| formula | symmetry | system | method | remark | result |
|---|---|---|---|---|---|
| Zr₂Ti₂CN | Cmmm | - | LAK | doubtful: it includes the strain energy of another functional's geometry | energy of mixing from Zr4CN and Ti4CN in the Cmmm structure 6.286 meV/atom |
| AgNi₂AlO₄ (silver nickel aluminum oxide) | I4̄2m | - | r2SCAN | doubtful: the run may have ended in a false, metastable or unconverged electronic or spin state | lowest optical phonon at the zone centre (negative if imaginary) -1359 cm⁻¹ |
| BaRh₃B₂ (barium rhodium boride) | P6/mmm | -2% (0001) biaxial strain | SevenNet-0 (machine-learned potential) | - | lowest optical phonon at the zone centre (negative if imaginary) 59.74 cm⁻¹ |
| Ti-Ta-Co-Al compound TiTaCoAl₅ | P4/mmm | - | r2SCAN | not the ground state | density of states within about 0.2 eV of the Fermi level 0.484 states/eV per atom; spin polarisation near the Fermi level -23.81 %; largest spin moment on one atom 2.113 μB |
| Mg-La-Zn-In compound MgLaZnIn₂ | I4̄m2 | - | PBEsol | without LO-TO splitting | top optical phonon 245 cm⁻¹ |
| Mg₂Hg₄Se₅S | Cm | - | PET-OMAD-S (machine-learned potential) | - | shear modulus (Hill average) 12.85 GPa; Young's modulus (Hill average) 35.48 GPa; highest zone-centre vibration of the computed cell 331.9 cm⁻¹; energy of mixing from MgHg2S3 and MgHg2Se3 in the Cmc21 structure -4.213 meV/atom; Poisson's ratio (Hill average) 0.381; longitudinal speed of sound in a polycrystal 3.202 km/s |
| Ti-Ru-Rh-Al compound TiRuRhAl | P4mm | - | PET-OMAD-S (machine-learned potential) | without LO-TO splitting | top optical phonon 396 cm⁻¹ |
| B₃N₂P | I4̄m2 | - | GFN1-xTB (tight binding) | - | volume 7.8 Å³ per atom |